regular O atom (as a self-trapping site) near the interface of amorphous HfO2 on amorphous InGaZn4O7, a-HfO₂ side, 3.6 Å from interface 2, site with 3 Hf nearest neighbors | HISS (remark: one site in one model; shallow levels aren't counted) | stable charge with the Fermi level at the VBM of amorphous InGaZn4O7 2 e | stable charge with the Fermi level at the CBM of amorphous InGaZn4O7 0.00 e